{"formula": "TaW4Mo5", "sg": "P4/mmm", "xc": "r²SCAN", "reflectance (450 nm) [%]": 55, "reflectance (550 nm) [%]": 54, "reflectance (633 nm) [%]": 58, "reflectance (650 nm) [%]": 59}
{"formula": "C14H10CdO6", "sg": "P2/c", "xc": "r2SCAN+rVV10", "mean Bader charge (Cd) [e]": 1.42, "mean Bader charge (H) [e]": 0.19, "mean Bader charge (C) [e]": 0.29, "mean Bader charge (O) [e]": -1.25}
{"formula": "CuPtSnS4", "sg": "Imma", "xc": "r²SCAN", "colour CIELAB (L*)": 67, "colour CIELAB (a*)": -2, "colour CIELAB (b*)": 5, "colour CIELAB (C*)": 5}
{"formula": "Ag8GaAl4", "sg": "Amm2", "xc": "r²SCAN", "bulk modulus [GPa]": 103}